DFT results

With BEEF-vdW, we obtain for BaPt3 (space group R-3m) a density of states within about 0.4 eV of the Fermi energy of 0.480 states/eV per atom.

Calculations on a neutral Se interstitial in La2AsSe (space group P4/mmm) (32-atom cell) with HSE06 yield a density of states within about 0.4 eV of the Fermi energy of 0.279 states/eV per atom.

Calculations on Au substituting for Ag in FePd9Ag2 (space group P4/mmm) (1 in 4) with mBEEF yield a density of states within about 0.4 eV of the Fermi energy of 0.804 states/eV per atom, an electron spin polarization in an energy window around EF of -30.14 %, a cell spin magnetic moment of 12.02 Bohr magnetons and a largest single-site spin moment (m_max) of 3.551 Bohr magnetons.

With optB86b-vdW, we obtain for a Pt-on-Sn substitution (Pt_Sn) in cobalt distannide (CoSn2) (space group I4/mcm, #140) (1 out of 16) a density of states within about 0.4 eV of the Fermi energy of 0.688 states/eV per atom.

Calculations on a neutral Al vacancy defect (Vac_Al) in Ti5AlSb2 (space group C2/c, #15) (32-atom supercell) with GGA-PBEsol yield a density of states within about 0.4 eV of the Fermi energy of 1.074 states/eV per atom.

With r2SCAN+rVV10, we obtain for TaW3Se7Te (space group P3m1, #156) a density of states within about 0.4 eV of the Fermi energy of 0.248 states/eV per atom.

With GGA-PBEsol, we obtain for Li2MgCoN2 (space group R3m) (remark: not the ground state; doubtful: it relaxed to a cell whose proportions differ from the given one's by over 8%) a density of states within about 0.4 eV of the Fermi energy of 0.435 states/eV per atom, an electron spin polarization in an energy window around EF of -22.56 %, an arithmetic mean of the Voigt and Reuss shear moduli of 80.08 GPa, a Young's modulus (Voigt–Reuss–Hill average) of 194.4 GPa, a largest single-site spin moment (m_max) of 1.715 Bohr magnetons and a νH of 0.214.

With v2-sregTM, we obtain for a neutral In-on-Hf antisite (site 4 of 5) in MgHf12In3 (space group P4/mmm) (32-atom cell) a density of states within about 0.4 eV of the Fermi energy of 0.865 states/eV per atom.

With r2SCAN+SOC, we obtain for a neutral Ta-on-Ti antisite in Ba2TiTaO6 (space group Fm-3m) (40-atom cell) (remark: doubtful) a density of states within about 0.4 eV of the Fermi energy of 0.239 states/eV per atom.

Calculations on neutral antisite Sc on the Rh sublattice (Sc_Rh) in ScRhCu4 (space group F-43m, #216) (24-atom supercell) with MS-B86bl yield a density of states within about 0.4 eV of the Fermi energy of 0.613 states/eV per atom.

Calculations on a Ta-on-Zr substitution (Ta_Zr) (next to 2 C and 4 N) in Hf3Zr3CN3 (space group P1, #1) (1 out of 9) with vdW-DF-cx (remark: doubtful: the cells may differ in a second way, such as a distortion that only some of them made, so their differences needn't come from the stated change) yield a density of states within about 0.4 eV of the Fermi energy of 0.606 states/eV per atom.

Calculations on a neutral P vacancy defect (Vac_P) in BaZn3P3 (space group Pm-3n, #223) (28-atom supercell) with GGA-PBEsol yield a density of states within about 0.4 eV of the Fermi energy of 0.214 states/eV per atom.